{"formula": "orthorhombic MgGeN2", "case": "magnesium-site vacancy (VMg)", "xc": "r2SCAN with HSE06 band edges", "PL band width W(300 K) for electron capture by the -1 state [eV]": 0.52}